Simulation summary

PBEsol gives the band of the symmetric C-H stretch of CH3 bonded to C (3 modes per cell) at the reacting site after the step O-H* + Hf(OEt)4 → O-Hf(OEt)3* + EtOH on α-cristobalite SiO2(101) slab bearing 4.9 single silanols (≡Si-OH) per square nanometer of surface (1.6 nm² surface cell) (remark: the product may have lower forms) a mean bond length ⟨r⟩ of the stretching bonds of 1.103 Å.